## MoNbAs2(100) (Imm2, orthorhombic), thickness t = 10.0 Å
r2SCAN results
E_vac − E_F: 4.4 eV